Simulation summary

We ran r2SCAN+rVV10 on triclinic TlTcCl4 (space group P-1) and found that its formation energy from the elements is -1.08 eV per atom.
We ran r2SCAN meta-GGA on hexagonal YVN2 (space group P63/mmc) and found that its formation energy from the elements is -1.38 eV per atom.